Simulation summary

Compound & Symmetry & Case & Method & RPA adsorption energy of F [eV] \\
\hline
Hf$_{2}$ScN$_{3}$ & P$\bar{3}$m1 & (0001) slab, sites: 1 & RPA, on RPBE's structures & -3.64 \\
TaHfC$_{2}$ & R$\bar{3}$m & (10$\bar{1}$4) slab, sites: 1 & RPA, on RPBE's structures & -1.24 \\